Simulation summary

## Si-doped 180° (010) domain wall (Si on the Zr site) in the polar orthorhombic Pca2_1 phase of ZrO2, defect of charge 0 at (0, 0, 0) in paraelectric parent coordinates, one per 54 Å² of wall, tetragonal pattern unreversed, polar layers unshifted
r²SCAN+rVV10 results
shortest Si bond length at the most stable site at the domain wall: 1.67 Å
net Bader charge of Si at its preferred position at the wall: 3.30 e
minimum Si bond length in the lower-energy domain: 1.67 Å
q_Bader(Si) in the preferred domain: 3.30 e

## Si-doped 180° (010) domain wall (Si on the Hf site) in the polar orthorhombic Pca2_1 phase of Hf0.5Zr0.5O2, with the tetragonal pattern kept and the polar layers in register, cations ordered in planes that alternate along c, at -2% biaxial strain across the polar axis, charge 0, defect at (0, 0, 0) of the non-polar parent's cell, one defect per 53 Å² of wall
r²SCAN+rVV10 results
shortest Si bond length at the most stable site at the domain wall: 1.67 Å
net Bader charge of Si at its preferred position at the wall: 3.30 e
minimum Si bond length in the lower-energy domain: 1.69 Å
q_Bader(Si) in the preferred domain: 3.29 e

## Si-doped 180° (110) domain wall (Si on the Hf site) in the polar orthorhombic Pca2_1 phase of HfO2, with the tetragonal pattern reversed and the polar layers in register, charge 0, defect at (0, 0, 0) of the non-polar parent's cell, one defect per 73 Å² of wall
r²SCAN+rVV10 results
shortest Si bond length at the most stable site at the domain wall: 1.70 Å
net Bader charge of Si at its preferred position at the wall: 3.29 e
minimum Si bond length in the lower-energy domain: 1.74 Å
q_Bader(Si) in the preferred domain: 3.28 e